Si(001)-2x1:H, reaction Si3H8(g) + H* → Si2H5* + SiH4(g) (exchange with a surface group; the molecule's Si atom gives one of its own H atoms to the leaving group, and takes the surface's) at a surface Ge atom next to Si, 2.36 nm² cell
functional: HSE06-D3(BJ)//r2SCAN+rVV10
remark: not checked against measurements
activation energy with respect to the adsorbed reactant: 1.82 eV
ΔE‡ measured from the infinitely separated reactants: 1.16 eV
reverse barrier height with respect to the products in their adsorbed state: 2.10 eV
Ea,overall incl. desorption (largest energy increase from any state to a later one): 1.82 eV

clean Si(001)-2×1, reaction SiH3CH3(g) → SiH2CH3* + H* (dissociative adsorption; SiH2CH3 goes to the C atom and H to the Si atom) at the two atoms of one dimer (bare Si and bare C), 2.36 nm² cell
functional: r2SCAN+rVV10
remark: this method missed its lab check on barriers
activation energy with respect to the adsorbed reactant: 0.10 eV
ΔE‡ measured from the infinitely separated reactants: -0.34 eV
activation energy of the reverse reaction: 1.97 eV
overall activation energy, largest rise from any state to a later one: 0.10 eV

O-bound bis(tert-butylimido)(dimethylamido)molybdenum fragment from the reaction of Mo(NtBu)2(NMe2)2 with surface O-H (byproduct HNMe2) on amorphous SiO2 having 4.1 OH per nm², reaction Mo(NtBu)2(NMe2)* + H2 → MoH(NtBu)(NHtBu)(NMe2)*, 1.45 nm² cell
functional: rev-vdW-DF2//r2SCAN+rVV10
remark: not checked against measurements; one patch of a glass that a learned potential made; the slab has a lower form
energy barrier with respect to the adsorbed state: 1.43 eV
transition-state level, with the zero of energy at the separated reactants: 1.36 eV
reaction energy from the separated reactants to the adsorbed products, with the surface annealed: 0.33 eV

Si(100)-(2×1):H,OH in which every dimer carries one OH and one H and every OH sits on the same side of the row, etch step (*Si)2(*SiH)Si(OH) + HF(g) → (*Si)(*SiH)SiF(OH) + *SiH (HF breaking the Si-Si back bond), 1.18 nm² cell
functional: ωB97M-V//r2SCAN+rVV10 with a CCSD(T) cluster correction
remark: r2SCAN+rVV10 missed its lab check on barriers
reaction barrier with respect to the adsorbed reactant: 2.04 eV
relative energy of the transition state, with the separated reactants as zero: 1.40 eV
activation energy of the reverse reaction: 2.23 eV

clean Mo(110), reaction BH3 → BH2* + H* (dissociative adsorption), 1.12 nm² cell
functional: r2SCAN+rVV10
remark: this method missed its lab check on barriers
activation energy with respect to the adsorbed reactant: 0.35 eV
ΔE‡ measured from the infinitely separated reactants: -2.83 eV
activation energy of the reverse reaction: 0.34 eV

a-Al2O3 slab with 7.2 surface OH per nm², reaction InMe3 → InC2H6* + CH3* (InMe3 = trimethylindium), 1.11 nm² cell
functional: rev-vdW-DF2//r2SCAN+rVV10
remark: r2SCAN+rVV10 missed its lab check on barriers; includes a surface proton's move; one patch of a glass that a learned potential made; the slab has a lower form
energy barrier with respect to the adsorbed state: 0.33 eV

clean Ge(001) 2×1, reaction Sn (adatom) + Ge (top layer) → Sn (top layer) + Ge (adatom) (an adatom's exchange into the top layer), 2.56 nm² cell
functional: r2SCAN+rVV10
remark: not checked against measurements; its electronic state is in doubt
activation energy Ea: 0.74 eV
activation energy of the reverse reaction: 0.36 eV

β-Si3N4(0001) with NH2 and NH coverages of 6.0 and 6.0 nm⁻², etch step (*N)2(*NH)SiH + HF(g) → (*N)2SiHF···*NH2 (HF adding across the Si-N back bond (to *NH)), 1.50 nm² cell
functional: rev-vdW-DF2//r2SCAN+rVV10
remark: r2SCAN+rVV10 missed its lab check on barriers; a higher saddle may lie on the way
reaction barrier measured from the adsorbed initial state: 1.07 eV
transition-state energy minus the sum of the isolated reactant energies: 0.35 eV
reverse barrier height: 0.31 eV

clean Cu(111), reaction triazole → C2H3N3* (with its ring open; triazole = 1,2,4-triazole), 0.88 nm² cell
functional: RPBE//r2SCAN+rVV10
remark: r2SCAN+rVV10 missed its lab check on barriers
energy barrier with respect to the adsorbed state: 2.15 eV
transition-state level, with the zero of energy at the separated reactants: 2.10 eV

clean InN (10-10), reaction Si (adatom) + In (top layer) → Si (top layer) + In (adatom) (an adatom's exchange into the top layer), 1.61 nm² cell
functional: r2SCAN+rVV10
remark: not checked against measurements; a carrier lies partly on the slab's underside; its electronic state is in doubt
barrier height with respect to an intermediate: 0.91 eV
activation energy of the reverse reaction: 3.15 eV

amorphous HfO2 with 6.7 OH per nm², reaction O-H* + TiCl4 → O-TiCl3* + HCl, 1.19 nm² cell
functional: ωB97M-V//r2SCAN+rVV10
remark: r2SCAN+rVV10 missed its lab check on barriers; includes a surface proton's move; one patch of a glass that a learned potential made; the adsorbed molecule has a nearly broken bond
energy barrier with respect to the adsorbed state: 0.99 eV

Ge(110) surface with each topmost Ge atom bonded to one H atom, etch step (*Ge)(*GeH)GeF2 + HCl(g) → (*Ge)GeClF2 + *GeH2 (HCl breaking the Ge-Ge chain bond; once the site has reacted with 1 HF), 1.36 nm² cell
functional: r2SCAN+rVV10
remark: this method missed its lab check on barriers
reaction barrier measured from the adsorbed initial state: 1.51 eV
transition-state energy minus the sum of the isolated reactant energies: 1.22 eV
reverse barrier height: 0.91 eV

clean TiN(100), reaction [CHO2]* + MoCl5 → Cl* + [CHO2]MoCl4* at a full inhibitor layer of HCOOH (bound by HCOOH → CHO2* + ½ H2; 5.6 per nm²), 1.78 nm² cell
functional: optB88-vdW//r2SCAN+rVV10
remark: not checked against measurements; from a constrained structure, not a true saddle; the adsorbed precursor is ionized, so this holds only at about one per cell
energy barrier with respect to the adsorbed state: 1.10 eV

clean W(110), reaction PhCOOH → C7H5O2* + H* (by C-H scission; PhCOOH = benzoic acid), 1.13 nm² cell
functional: optB88-vdW//r2SCAN+rVV10
remark: r2SCAN+rVV10 missed its lab check on barriers
energy barrier with respect to the adsorbed state: 0.97 eV
transition-state level, with the zero of energy at the separated reactants: -2.45 eV

clean MgO(100), ligand transfer O* + NbF5 → O-NbF4* + F*, which hands F to a top Mg atom (originally bonded to 5 O), 1.41 nm² cell
functional: rev-vdW-DF2//r2SCAN+rVV10
remark: not checked against measurements; a higher saddle may lie on the way; a lower path may exist; the saddle may be that of another motion
reaction barrier with respect to the adsorbed reactant: 2.51 eV
relative energy of the transition state, with the separated reactants as zero: -0.17 eV
activation energy of the reverse reaction: 0.09 eV